Calculated properties

MgCdHgZnTe4 [I-4] by GGA-PBEsol (remark: doubtful: it includes the strain energy of another functional's geometry) -> alloy formation enthalpy from the I-4 parent compounds MgCd2ZnTe4 and MgHg2ZnTe4 0.538 meV atom⁻¹